Cu2Mn3 (space group I4/mmm) was studied in r2SCAN, where its modulus of rigidity (G) equals 49 GPa and its modulus of elasticity equals 129 GPa.
Within r2SCAN, Lu3MgN (space group Pm-3m) is found to have a modulus of rigidity (G) of 57.1 GPa and a modulus of elasticity of 141 GPa.
AlO12Re4 (space group P2_1/c) was studied in r2SCAN, where its modulus of rigidity (G) equals 98.5 GPa and its modulus of elasticity equals 247 GPa.
ordered PbZr0.25Ti0.75O3 (space group I4mm) was studied in r2SCAN+rVV10, where its modulus of rigidity (G) equals 54 GPa and its modulus of elasticity equals 138 GPa.